Calculated properties

CdAs [Pbca], (010) face, slab thickness = 11.7 Å by HSE06@PBE -> E_vac − E_CBM 4.04 eV
ordered CoTa1.5Nb1.5S6 [P321] by RPBE (remark: doubtful: it includes the strain energy of another functional's geometry) -> mixing enthalpy with respect to P6322 CoTa3S6 and P6322 CoNb3S6 -0.495 meV/atom
Sc3In2GaN6 [C2] by PBE -> formation energy -0.79 eV/atom
rhombohedral Sb, neutral H interstitial (H_{i}), pure-element reservoirs, 32-atom supercell by PET-OMAD-S (machine-learned potential) -> formation enthalpy 0.83 eV